Simulation summary

r2SCAN+rVV10 predicts that a hydrogen adatom on copper (110) has an adatom–Cu bond length (shortest) at the most stable site of 1.69 Å, an elevation above the unadsorbed surface's outermost atom at the energetically lowest site of 0.52 Å, a q_Bader at the most stable adsorption site of -0.30 e and an absolute Hirshfeld spin moment of the adatom at its most stable site of 0.00 Bohr magnetons.